Calculated properties

Within r2SCAN meta-GGA, Ba3GeSe5 (I4/mcm, #140) is found to have a volume of 31 Å3/atom.

Within r2SCAN meta-GGA, NaMgScTe3 (R3m, #160) is found to have a volume of 31 Å3/atom.